Calculated properties

Ga3AsP2 (P21), Cd substituting for Ga (site 2 of 3), 1 in 12
functional: DFT (PBE)
remark: doubtful: it includes the strain energy of another functional's geometry
substitution energy E_sub: 1.3 eV